r²SCAN+rVV10 gives the reaction SiCl3* + H* → SiCl2* + HCl(g) (elimination from an adsorbed fragment; the group's Cl leaves with the other site's H, and its Si atom bonds to that site) at two neighbouring rebonded atoms at a step's foot (Si-SiCl3 and Si-H) on H-covered Si(001)-(2×1) with rebonded SB step edges, apart from the reacting sites (4.73 nm² cell) (remark: not checked against measurements) a reaction energy ΔEr to the isolated products of 2.07 eV.
RPBE//r²SCAN+rVV10 predicts that the etch step COF2(g) → COF (on 1 Hf and 1 O) + F (on 2 Hf), with the surface's Hf-O formed, and Hf-O parted (COF2 breaking its C-F bond) on bare monoclinic HfO2(001) (1.06 nm² cell) (remark: not checked against measurements; the surface is metastable, as it has a lower form) has an adsorption energy E_ads prior to reaction, with negative values for exothermic adsorption of -0.01 eV and a ΔE from the separated reactants to the product of -2.20 eV.
HSE06 + one-dimensional multiphonon theory predicts that N on B's site in BN (F-43m) (net spin 1 μB at charge -1 and 0 μB at charge -2, in a metastable form at charge -2) (remark: depends on where the coupling is taken; such values missed their lab check badly, and real capture can be far faster) has a direct multiphonon-emission cross section for conduction-band electron capture at room temperature, q = -1 of 1.2e-19 cm², a direct multiphonon-emission cross section for conduction-band electron capture at 150 K, q = -1 of 1.8e-20 cm², a direct multiphonon-emission cross section for conduction-band electron capture at 450 K, q = -1 of 3e-19 cm², a direct multiphonon electron capture coefficient at room temperature for the defect in charge state -1 of 2.2e-12 cm³/s and an activation energy of the electron capture cross-section near 300 K, charge state -1 of 0.06 eV.
PBEsol predicts that the band of the symmetric Mo-O stretch of O bonded to In and Mo (one mode per cell) at the reacting site after the step MoO2Cl2 → MoO2Cl* + Cl* on bixbyite In2O3(111), clean surface (1.8 nm² cell) (remark: not checked against measurements; other bonds also changed, which the equation doesn't show; the product may have lower forms; rough, from few k-points) has an IR intensity per cell summed over both in-plane directions of 3.8 km/mol.